iridium platinum silicide (IrPtSi₂), film, in (100) orientation,, thickness: approx. 7 Å, indexing: ordered cell, substitution: Co for outermost Ir; LDA; mean NN distance: 2.260 Å; thickness between the outermost atoms: 5.002 Å; separation between a replacement atom and the closest atom in the rest of the thin film: 2.164 Å